r²SCAN gives a neutral Se vacancy in YTlSeTe (P-6m2) (32-atom cell, from the pure elements) an E_f of 4.42 eV.
rVV10 gives a neutral native indium interstitial (Inᵢ) in InAg₆Sb (P4/mmm) (32-atom cell, from the pure elements) (remark: doubtful: it includes the strain energy of another functional's geometry) an E_f of 2.97 eV.
r²SCAN predicts that a neutral silicon monovacancy (VSi) in FeRuCaSi₂ (I4̄m2) (25-atom cell, from the pure elements) has an E_f of 2.15 eV.
MACE-MPA-0 (machine-learned potential) gives a neutral lanthanum monovacancy (VLa) in Co₂Rh₃La₂B₄ (Fmmm) (33-atom cell, from the pure elements) an E_f of 2.93 eV.
r²SCAN predicts that a neutral Al-on-Sc antisite in Sc3AgAl3Ge2 (P31m) (27-atom cell, from the pure elements) has an E_f of 2.39 eV.
r²SCAN gives a neutral aluminum monovacancy (VAl) (site 2 of 4) in Al₉PtMoW (P312) (36-atom cell, from the pure elements) an E_f of 1.52 eV.
r²SCAN predicts that a neutral sodium monovacancy (VNa) in SrNaBO₃ (P2₁/c) (48-atom cell, from the pure elements) has an E_f of 4.15 eV.
r2SCAN+rVV10 gives a neutral sulfur monovacancy (VS) (site 3 of 3) in ordered Mg₀.₅Zn₀.₅S₀.₇₅Se₀.₂₅ (Pm) (32-atom cell, from the pure elements) (remark: doubtful: it includes the strain energy of another functional's geometry) an E_f of 4.42 eV.
PBEsol gives a neutral sodium monovacancy (VNa) in NiNaSO₄F (C2/c) (32-atom cell, from the pure elements) (remark: not the ground state) an E_f of 3.86 eV.
HSE06 predicts that a neutral In-on-Na antisite (5-fold site) in Na2In2SiS6 (Cc) (44-atom cell, from the pure elements) has an E_f of 2.17 eV.
HSE06 predicts that a neutral indium monovacancy (VIn) (site 3 of 3) in In₆Pd₆Sr (C2/m) (26-atom cell, from the pure elements) (remark: doubtful: it includes the strain energy of another functional's geometry) has an E_f of 1.85 eV.
r²SCAN predicts that a neutral copper-on-magnesium antisite defect (CuMg) in ZnCuAgY₃Mg₃ (P6̄) (27-atom cell, from the pure elements) has an E_f of 0.47 eV.